Calculations on Pb3S2Se (P-3m1, #164) (biaxially strained by -1% in the (0001) plane) with PET-OMat-S (machine-learned potential) yield a strain energy of 1.135 meV atom⁻¹ and a direction-averaged in-plane stress σip (positive for tension) of -0.642 GPa.

Calculations on ordered PbSnS1.2Te0.8 (Cm, #8) (biaxially strained by -2.4% in the (100) plane) with DFT (PBEsol) yield a strain energy of 12.55 meV atom⁻¹ and a direction-averaged in-plane stress σip (positive for tension) of -3.177 GPa.

With DFT (PBE), we obtain for InAlO3 (P63/mmc, #194) (biaxially strained by -1% in the (10-10) plane) a strain energy of 2.097 meV atom⁻¹ and a direction-averaged in-plane stress σip (positive for tension) of -2.984 GPa.

With SevenNet-0 (machine-learned potential), we obtain for Ta2O5 (Cmmm) (-1.5% uniaxial strain along [010]) a strain energy of 2.549 meV atom⁻¹ and a uniaxial stress (+ tensile, − compressive) of -3.957 GPa.